Simulation summary

Task: estimate the r2SCAN+rVV10 result for Pca2₁ ZrO2 with 18.8% Al on cation sites, compensated by vacancies on 4.69% of O sites (at zero stress, single quasirandom Zr26Al6O61 supercell without domain walls, tensor axes: 1 long axis, 3 along P (P = 0 in fluorite)) (remark: not checked against measurements; the polar phase is strongly distorted).
Answer: elastic stiffness C11 273 GPa, elastic stiffness C22 344 GPa, elastic stiffness C33 366 GPa, elastic stiffness C23 136 GPa, elastic stiffness C13 94 GPa and elastic stiffness C12 138 GPa